Computed values

orthorhombic Ni₆VTi [Cmmm] by r²SCAN -> formation energy per atom -0.32 eV atom⁻¹
tetragonal PbGa₂CdAs₄ [I-42m] by LDA -> formation energy per atom -0.13 eV atom⁻¹
monoclinic Pb₂SrO₂Cl₂ [C2/m] by vdW-DF-cx -> formation energy per atom -1.88 eV atom⁻¹
monoclinic CrTiLi₂S₄ [P2/m] by PBEsol -> formation energy per atom -1.25 eV atom⁻¹